RPA+rSE@PBEsol//r2SCAN+rVV10 gives SiH3(NMe2) adsorbed on amorphous SiO2 with 4.1 OH per nm² (coverage 0.69 per nm², intact) (remark: not checked against measurements; one small patch, and a learned potential made the glass; the surface is metastable, as it has a lower form) an adsorption energy E_ads (negative = exothermic) of -0.81 eV.